Formula & Case & Theory & Remark & Result \\
\hline
the reaction CH4* → CH3* + H* on Ni/Si-terminated NiSi(111) & - & r2SCAN+rVV10//rev-vdW-DF2 & the same calculation in rev-vdW-DF2 missed its lab check & activation barrier from the adsorbed reactant 1.09 eV; energy of the transition state relative to the gas-phase reactant 0.92 eV \\
adsorbed Ta(CH3)3Cl2 + adsorbed H → adsorbed Ta(CH3)3Cl + adsorbed HCl on Al-terminated Al3Ta(110) & - & RPBE//rev-vdW-DF2 & this method puts whole depositions too far uphill; an adsorbed state has a lower form, perhaps behind a barrier & reaction energy (each species adsorbed separately) 0.10 eV \\
hydroxylated (001) surface of anatase TiO2, bearing 4.7 terminal OH groups per square nanometre & reaction O-H* + MoO2Cl2 → O-MoO2Cl* + HCl (first ligand exchange), 1.28 nm² cell & r2SCAN+rVV10 & this method missed its lab check on barriers & transition-state energy (relative to the separated reactants) -0.41 eV; reverse barrier (from the adsorbed products) 0.21 eV \\
a-InGaZnO4 model prepared by cooling at 3 K/ps & In atom (neighbours O at 2.12, 2.13, 2.16, 2.18 and 2.23 Å; nearest metal Zn at 2.90 Å; 4.95 Å from the defect) at an O vacancy (charge +1; the missing O was bonded to 1 In, 1 Ga and 1 Zn; nearest metals Ga at 1.9 Å, In at 2.1 Å, Zn at 2.2 Å, Ga at 3.6 Å and Ga at 3.7 Å) & LAK on r2SCAN geometries & not checked against measurements; a learned potential made the glass; the isotropic part lacks core polarization; this form is never the stable one in HSE06 & isotropic ¹¹⁵In hyperfine coupling 103 MHz; principal ¹¹⁵In hyperfine value (smallest in size) 100 MHz; principal ¹¹⁵In hyperfine value (middle in size) 100 MHz; principal ¹¹⁵In hyperfine value (largest in size) 108 MHz \\
Ru atom occupying an Ta site in amorphous Ta4N & mean over sites & PBEsol on r2SCAN geometries & not checked against measurements; a learned potential made the glass; sites were chosen for an easy hop of the host's atom & barrier to hop into a neighbouring Ta vacancy 1.34 eV \\
gaseous TaMe5 & name: pentamethyltantalum & ωB97M-V//ωB97X-D3(BJ) & not checked against measurements & vertical ionization energy 8.96 eV; adiabatic ionization energy (the cation is rearranged) 7.64 eV; vertical electron affinity 0.20 eV; adiabatic electron affinity 0.51 eV; anion vertical detachment energy 0.86 eV \\
interstitial hydrogen in amorphous indium gallium zinc oxide (In:Ga:Zn = 3:1:1) & - & hybrid DFT (HSE06) & a learned potential made the glass; not checked against measurements; leaves out levels buried in the valence band; some of its traps are shallow in r2SCAN, and may ionise in a larger cell & standard deviation over sites of the filled Kohn-Sham defect level (charge -1, as a hydroxyl beside two trapped electrons) 0.37 eV \\
(101)-oriented α-cristobalite SiO2 with a single-silanol surface concentration of 4.9 × 10¹⁴ cm⁻² & Cl atom (in Cl3Si; bonded to Si; one of 3 alike) of the adsorbed product of the step O-SiMe3* + SiCl4 → O-SiCl3* + SiMe3Cl (earlier: SiMe3(NMe2) binds at O-H and loses NMe2 as HNMe2), coverage 0.61 per nm² & HSE06 ΔSCF on r2SCAN+rVV10 geometries & its lab check passed, but had no case like this; the product may have lower forms & core-level Cl 2p3/2 binding energy (from the vacuum level of the adsorbate-free surface, calibrated to one measured line) 206.25 eV \\
isolated neutral Sc–Ag diatomic system & lowest electronic state found, relative to the separate atoms & scalar-relativistic LDA & not checked against measurements & interaction energy (2 Å apart) -0.554 eV; interaction energy (2.2 Å apart) -1.644 eV; interaction energy (2.4 Å apart) -2.076 eV \\
amorphous HfO2 bearing 6.7 OH groups per square nanometer & surface Hf atom (bonded to 6 O, and to N of the adsorbate; 3.3 Å below the adsorbate-free surface's top heavy atom) beside intact adsorbed 1,2,4-triazole, coverage 0.84 per nm² & HSE06 ΔSCF on r2SCAN+rVV10 geometries & its lab check passed, but had no case like this; one small patch, and a learned potential made the glass; its calibration, in a metal, may not carry over; less sure for a transition metal in a compound & core-level Hf 4f7/2 binding energy (from the vacuum level of the adsorbate-free surface, calibrated to one measured line) 20.80 eV \\
gas-phase dissociation MoCp2H⁺ → MoCpH⁺ + Cp & - & ωB97M-V//ωB97X-D3(BJ) & not checked against measurements & dissociation energy at 0 K 5.23 eV \\
amorphous In-Ga-Zn oxide (In:Ga:Zn = 2:3:1) & O atom (bonded to 2 Ga and 1 Zn; 2.45 Å from the defect) at an O vacancy holding two H (charge +2; as one H on metal and a hydroxyl; the missing O was bonded to 1 In and 2 Ga; nearest metals Ga at 2.0 Å, In at 2.0 Å, Ga at 2.5 Å, Zn at 3.5 Å and Ga at 3.5 Å) & DFT (r2SCAN) & not checked against measurements; a learned potential made the glass; without the cell's charged background, about 0.2 eV higher per unit of positive charge; with the core hole its sign may differ & initial-state O 1s binding-energy shift (relative to its element's mean in the defect-free film) -0.13 eV; initial-state O 1s binding-energy shift (relative to the same atom without the defect) 0.43 eV \\